| formula | space group | theory | cell volume per atom [Å³ per atom] |
|---|---|---|---|
| WSiO4 | #216 | PBE | 22.6 |